DFT results

crystal, system, method, remark, result
Si(111) with an overlayer of Si₃N₄, "N vacancy (charge +1; 2.2 Å into the amorphous Si3N4 from the interface; nearest its centre are Si at 1.5 Å, Si at 1.7 Å and Si at 2.2 Å) in a stack", PBEsol on HSE06 geometries, atoms' shifts narrowly missed their lab check; one small model of the interface, "initial-state N 1s binding-energy shift caused by the defect (one atom 2.8 Å from the defect's centre, the 3rd highest in value of 5 sorts there) 0.59 eV; initial-state N 1s binding-energy shift caused by the defect (one atom 2.8 Å from the defect's centre, the 2nd highest in value of 5 sorts there) 1.01 eV; initial-state N 1s binding-energy shift caused by the defect (one atom 2.8 Å from the defect's centre, the highest in value of 5 sorts there) 1.25 eV; initial-state N 1s binding-energy shift caused by the defect (one atom 3.0 Å from the defect's centre) 1.09 eV; initial-state Si 2p binding-energy shift caused by the defect (one atom 3.4 Å from the defect's centre, the lower in value of 2 sorts there) 0.21 eV; initial-state Si 2p binding-energy shift caused by the defect (one atom 3.4 Å from the defect's centre, the higher in value of 2 sorts there) 0.65 eV"
Al2O3 on GaN(0001), "Ga vacancy (charge -3; 3.4 Å into the GaN from the interface at the Ga face (0001) of GaN; nearest its centre are N at 2.1 Å, N at 2.2 Å and N at 2.2 Å) in a stack", PBEsol on HSE06 geometries, atoms' shifts narrowly missed their lab check; one small model of the interface; the glass has partly ordered; includes a wider rearrangement of the stack, "initial-state N 1s binding-energy shift caused by the defect (one atom 2.1 Å from the defect's centre) -2.38 eV; initial-state N 1s binding-energy shift caused by the defect (mean over 2 atoms 2.2 Å from the defect's centre, the lower in value of 2 sorts there) -2.37 eV; initial-state N 1s binding-energy shift caused by the defect (one atom 2.2 Å from the defect's centre, the higher in value of 2 sorts there) -2.26 eV; initial-state Ga 2p binding-energy shift caused by the defect (mean over 3 atoms 3.1 Å from the defect's centre, the 3rd highest in value of 3 sorts there) -1.26 eV; initial-state Ga 2p binding-energy shift caused by the defect (mean over 2 atoms 3.1 Å from the defect's centre, the 2nd highest in value of 3 sorts there) -1.20 eV; initial-state Ga 2p binding-energy shift caused by the defect (one atom 3.1 Å from the defect's centre, the highest in value of 3 sorts there) -1.11 eV"
Si₃N₄/GaN stack with interfaces on the polar GaN faces, "N vacancy (charge +1; 4.0 Å into the amorphous Si3N4 from the interface at the N face (000-1) of GaN; nearest its centre are Si at 1.3 Å, N at 2.1 Å and Si at 2.1 Å) in a stack", PBEsol on HSE06 geometries, atoms' shifts narrowly missed their lab check; one small model of the interface, "initial-state N 1s binding-energy shift caused by the defect (one atom 2.7 Å from the defect's centre) 0.63 eV; initial-state N 1s binding-energy shift caused by the defect (one atom 2.8 Å from the defect's centre) 0.59 eV; initial-state N 1s binding-energy shift caused by the defect (mean over 2 atoms 3.0 Å from the defect's centre, the lower in value of 2 sorts there) 0.39 eV; initial-state N 1s binding-energy shift caused by the defect (one atom 3.0 Å from the defect's centre, the higher in value of 2 sorts there) 0.48 eV; initial-state Si 2p binding-energy shift caused by the defect (one atom 3.0 Å from the defect's centre) 0.80 eV; initial-state Si 2p binding-energy shift caused by the defect (one atom 3.1 Å from the defect's centre) 0.40 eV"